First-principles data

isotropic Eliashberg theory in r2SCAN run on Sc₂Si₃ (Fdd2) finished: r2SCAN superconducting transition temperature from isotropic Eliashberg theory including any spin-orbit correction = 0.2 K
HSE06 run on RbZnBr3 (Cmc21) finished: computed E_gap = 4.81 eV